Computed values

Calculations on Co₂CuTi₃ (P4/mmm) (+3% biaxial strain in the (001) plane) with LDA yield a magnetization M of 0.00 μB per atom.
With HSE06, we obtain for O₆Sc₂SnSr (R3) a computed electronic band gap of 4.93 eV.
Calculations on InO₁₂Sc₇ (Pm) with r2SCAN (remark: doubtful) yield a harmonic mean of the directional hole effective masses of 1.109 mₑ.
Calculations on anhydrous copper nitroprusside (C₅CuFeN₆O) (+1.2% biaxial strain in the (001) plane) with HSE06 yield a volume of 20.3 Å³/atom.